Calculated properties

- LaSc (P4/mmm), +2% biaxial strain in the (001) plane: optB88-vdW N(E) within ~0.2 eV of E_F 1.217 states/eV per atom, ⟨v_F⟩ 3.813 10⁵ m/s, strain-induced change in total energy 1.948 meV atom⁻¹, average in-plane stress (tensile positive) 0.473 GPa